aqueous cleavage of the Zn-O bond of Zn(OH)(H2O)2-OZn(OH)(H2O)2 (a cluster model of an oxide of In, Ga, Zn or Sn, such as IGZO or ITO) by H2O2 (keeping its O-O bond), 3 further explicit waters, etchant at 1 mol/L, a path on which the metal first binds the new group / ωB97M-V/C-PCM//B3LYP-D4 (remark: this method missed its lab check; the metal has fewer neighbors than in many solids, so may react far more easily than its film; the metal may hold too few waters; ωB97M-V's barriers on metals are below measured ones; forms with a further bridge, which can be much lower, were left out) / Gibbs energy barrier at 25 °C (largest rise from the reactants or any minimum reached first) 27.9 kJ/mol / log10 of the Eyring rate per bond in s⁻¹ (25 °C, 1 mol/L of etchant) 7.9